DFT results

| crystal | space group | system | functional | result |
|---|---|---|---|---|
| WMo$_3$Se$_2$Te$_6$ | P3m1, trigonal | uniaxial strain ε = +0.75% along [0001] | rVV10 | volume 25 Å³ per atom |
| Zn$_4$Sn$_2$SiGeN$_8$ | P1, triclinic | under biaxial strain of -2% in the (001) plane | PBE0@PBE | computed smallest direct gap 3.201 eV |